First-principles data

formula & space group & case & method & remark & calculated minimum vertical gap between the valence and conduction bands [eV] & experiment \\
\hline
delta-erbium(III) sulfide & P2$_{1}$/m & - & r²SCANh & 4f levels left out & 2.37 & band gap 2.58 eV (monoclinic, single crystal) \\
cubic Cd$_{4}$As$_{2}$Br$_{3}$ & Pa-3 & - & HSE06+D3 & - & 1.90 & - \\
tetragonal cadmium phosphide & - & on the r2SCAN structure & DD-RSH-CAM with spin-orbit coupling & - & 0.58 & band gap 0.55 eV (tetragonal) \\
hexagonal perovskite Ba$_{3}$MgSb$_{2}$O$_{9}$ & - & - & HSE06 & - & 4.93 & - \\